r²SCAN predicts that cubic PdPtCuSn (space group F-43m) has a colour CIELAB (L*) of 78, a colour CIELAB (a*) of 0.00, a colour CIELAB (b*) of 21 and a colour CIELAB (C*) of 21.

r²SCAN gives rhombohedral Mg4Pt2Cu (space group R-3m) a states at Fermi level with spin-orbit coupling of 0.33 per eV per atom and a cohesive energy with spin-orbit coupling of 3.59 eV/atom.

r²SCAN gives Sr2NiH4 (space group Pmmn) a r2SCAN gap without the coupling of 0.84 eV.

r²SCAN+U gives monoclinic BaCaCuO3 (space group C2/m) a field gradient Vzz (Ba) of -12.8 ×10²¹ V/m², a field gradient's asymmetry (Ba) of 0.11, a quadrupole coupling size (Ba) of 73.0 MHz, a highest NQR line (Ba) of 36.6 MHz, a field gradient Vzz (Ca) of -0.79 ×10²¹ V/m² and a field gradient's asymmetry (Ca) of 0.44.

r²SCAN+rVV10 gives Ag2AuSiTe4 (space group I-42m) a band centre from the Fermi level (filled shells, Te 5s) of -11.48 eV, an electrons per atom (filled shells, Te 5p) of 4.4 and a band centre from the Fermi level (filled shells, Te 5p) of -2.94 eV.

r²SCAN+rVV10 gives rhombohedral PdGe2Te4 (space group R-3m) a states at the Fermi level per eV per atom of its element (Pd 4d) of 0.56, a states at the Fermi level per eV per atom of its element (Ge 4s) of 0.080, a states at the Fermi level per eV per atom of its element (Ge 4p) of 0.15, a states at the Fermi level per eV per atom of its element (Te 5s) of 0.043 and a states at the Fermi level per eV per atom of its element (Te 5p) of 0.44.

HSE06 gives monoclinic C10H12F8 (space group P21/c) a calculated band gap of 8.81 eV.

r²SCAN gives tetragonal Pd6AlSe2 (space group I4mm) a shear modulus of 31.1 GPa, a Young's modulus of 85.9 GPa, a Poisson ratio of 0.38, a density of 8.96 g/cm³, a hydrostatic bulk modulus of 119 GPa and a universal anisotropy index of 0.56.